First-principles data

r2SCAN gives Ta2W2Nb (I4mm) a resistivity ρ at 300 K of 10.4 μΩ cm.